DFT results

GGA-PBE run on Cu2ScAlO4 in C2/m, No. 12, -0.5% [010] uniaxial strain finished: calculated smallest valence-to-conduction band gap at the same k-point = 2.067 eV
GW (G0W0 from PBE) run on MoSeTe in P-6m2, No. 187 finished: calculated smallest valence-to-conduction band gap at the same k-point = 1.012 eV